{"compound": "clean (100) surface of TiN", "system": "pentanenitrile adsorbed, 1.16 nm² cell", "method": "transition-state theory on rev-vdW-DF2//r²SCAN+rVV10", "remark": "not checked against measurements", "kB T² d ln k_des/dT for molecular desorption at 250 °C [eV]": 0.83, "log10[k_des,mol (s⁻¹)] at 150 °C": 7.7, "log10[k_des,mol (s⁻¹)] at 250 °C": 9.6, "log10[k_des,mol (s⁻¹)] at 350 °C": 10.8, "log10[k_des,mol (s⁻¹)] at 450 °C": 11.7}
{"compound": "clean Mo(110) surface", "system": "(diisopropylamino)silane adsorbed, 1.12 nm² cell", "method": "transition-state theory on optB88-vdW//r²SCAN+rVV10", "remark": "not checked against measurements", "kB T² d ln k_des/dT for molecular desorption at 250 °C [eV]": 2.78, "log10[k_des,mol (s⁻¹)] at 150 °C": -14.5, "log10[k_des,mol (s⁻¹)] at 250 °C": -8.2, "log10[k_des,mol (s⁻¹)] at 350 °C": -3.9, "log10[k_des,mol (s⁻¹)] at 450 °C": -0.8}
{"compound": "amorphous Al2O3 with 7.2×10¹⁴ OH/cm²", "system": "(cyclopentadienyl)trimethoxohafnium adsorbed, 1.11 nm² cell", "method": "transition-state theory on ωB97M-V//r²SCAN+rVV10", "remark": "not checked against measurements; one patch of a glass that a learned potential made; the slab has a lower form", "kB T² d ln k_des/dT for molecular desorption at 250 °C [eV]": 1.99, "log10[k_des,mol (s⁻¹)] at 150 °C": -0.9, "log10[k_des,mol (s⁻¹)] at 250 °C": 3.6, "log10[k_des,mol (s⁻¹)] at 350 °C": 6.7, "log10[k_des,mol (s⁻¹)] at 450 °C": 8.9}
{"compound": "amorphous SiO2 with 4.1×10¹⁴ OH/cm²", "system": "MoO2Cl2 adsorbed on a full inhibitor layer of benzotriazole (bound by benzotriazole + OH* → C6H4N3* + H2O; 2.1 per nm²), 1.45 nm² cell", "method": "transition-state theory on optB88-vdW//r²SCAN+rVV10", "remark": "not checked against measurements; one patch of a glass that a learned potential made; the slab has a lower form; with estimated vibrations", "kB T² d ln k_des/dT for molecular desorption at 400 °C [eV]": 1.15, "log10[k_des,mol (s⁻¹)] at 250 °C": 6.2, "log10[k_des,mol (s⁻¹)] at 400 °C": 8.7, "log10[k_des,mol (s⁻¹)] at 550 °C": 10.3}